First-principles data

Ti3NbSe6Te2 (P3m1) by optPBE-vdW → cell volume per atom 25 Å^3/atom